crystal, symmetry, case, theory, remark, surface energy [J m-2]
B2 NiAl, Pm-3m, "(110) surface, 4.0 Å film", r2SCAN, -, 1.84
Mn3Ge, Pm-3m, "(111) surface, 6.2 Å film", PBEsol, -, 2.10
Hf3Sb2S3(10-10) surface, "P-62m, No. 189", 12.5-Å-thick slab, vdW-DF-cx, doubtful: it includes the strain energy of another functional's geometry, 1.37
ZrTiSi4, Amm2, "(010) surface, 7.2 Å film", rVV10, doubtful: it includes the strain energy of another functional's geometry, 1.96
IrO2(100) surface, "P4_2/mnm, No. 136", 9.0-Å-thick slab, PBEsol, -, 2.27
CeNi2B2C, I4/mmm, "(100) surface, 5.4 Å film", rev-vdW-DF2, doubtful: it includes the strain energy of another functional's geometry, 2.32
Hf5NbC6(010) surface, "C2/m, No. 12", 14.7-Å-thick slab, PW91, doubtful: it includes the strain energy of another functional's geometry, 3.58
Lu2O3, P-3m1, "(0001) surface, 5.6 Å film", PBE+D3, doubtful: it includes the strain energy of another functional's geometry, 0.88
B1 SrTe(110) surface, -, 11.9-Å-thick slab, LAK, doubtful: it includes the strain energy of another functional's geometry, 0.65
CaLiAs, P-62m, "(10-10) surface, 12.4 Å film", r2SCAN, doubtful: it includes the strain energy of another functional's geometry, 1.00
Ga3AsSb2, Imm2, "(010) surface, 12.9 Å film", PBE, -, 0.45
ZrSnS4(110) surface, "Imma, No. 74", 10.2-Å-thick slab, r2SCAN, doubtful: it includes the strain energy of another functional's geometry, 0.39
PbSO3(001) surface, "Pnma, No. 62", 6.8-Å-thick slab, SevenNet-l3i5 (machine-learned potential), -, 0.18
TeS3, Im-3m, "(111) surface, 4.8 Å film", PBEsol, doubtful: it includes the strain energy of another functional's geometry, 0.29
L10 NiZn(110) surface, "P4/mmm, No. 123", 5.8-Å-thick slab, PBE, -, 1.55
ScZr2C3, I4/mmm, "(001) surface, 20.8 Å film", PBEsol, doubtful: it includes the strain energy of another functional's geometry, 1.87
Al5InAs6(010) surface, "Cm, No. 8", 12.2-Å-thick slab, PBEsol, -, 0.81
InGaAlAs3(11-20) surface, "P3m1, No. 156", 8.2-Å-thick slab, PET-OMAD-S (machine-learned potential), -, 0.60
TiSiC2, R3m, "(11-20) surface, 9.5 Å film", SevenNet-l3i5 (machine-learned potential), -, 1.63
Cu2Al3(001) surface, "Immm, No. 71", 20.8-Å-thick slab, LDA, doubtful: it includes the strain energy of another functional's geometry, 1.07
Nb3Mo4(110) surface, "C2/m, No. 12", 9.2-Å-thick slab, PET-MAD-S 1.6 (machine-learned potential), -, 3.00
ThRu2B2(001) surface, "Fddd, No. 70", 5.0-Å-thick slab, PET-MAD-S 1.6 (machine-learned potential), -, 2.14
CuZr2(110) surface, "I4/mmm, No. 139", 11.3-Å-thick slab, MS2, doubtful: it includes the strain energy of another functional's geometry, 1.94
IrPdSi2(100) surface, "Pmn2_1, No. 31", 5.3-Å-thick slab, PBEsol, -, 2.02
antifluorite Li2Te(111) surface, "Fm-3m, No. 225", 14.9-Å-thick slab, PBEsol, -, 0.27
Fe3CoPdNi(010) surface, "Amm2, No. 38", 5.6-Å-thick slab, EAM (force field), -, 1.72
Nb2WMo3(010) surface, "Cmm2, No. 35", 6.8-Å-thick slab, PBE, doubtful: it includes the strain energy of another functional's geometry, 2.68
Mg2CdZnO4(110) surface, "P4mm, No. 99", 11.0-Å-thick slab, PBE, doubtful: it includes the strain energy of another functional's geometry, 0.57
MgZnO2(001) surface, "I4_1/amd, No. 141", 10.6-Å-thick slab, PBE, doubtful: it includes the strain energy of another functional's geometry, 0.65
Ni2GeSi(010) surface, "P2_1/m, No. 11", 5.1-Å-thick slab, RPBE, doubtful: it includes the strain energy of another functional's geometry, 1.51
Sc2TiSiO7(010) surface, "Cm, No. 8", 4.4-Å-thick slab, SevenNet-0+D3(BJ) (machine-learned potential), -, 1.60
L10 CoPt(110) surface, "P4/mmm, No. 123", 9.5-Å-thick slab, PET-OMat-S (machine-learned potential), -, 2.18